Calculated properties

[DFT (LDA)] (11-20)-oriented V3TiC2P2 surface (space group No. 156), 4.6 Å film: D(E) averaged from about 0.2 eV below to about 0.2 eV above E_F = 0.710 states/eV per atom
[DFT-PBEsol] (110)-oriented intermetallic Fe5CoNi4 surface (space group No. 123), 5.2 Å film: D(E) averaged from about 0.2 eV below to about 0.2 eV above E_F = 0.986 states/eV per atom, maximum atom-resolved spin moment = 2.949 μ_B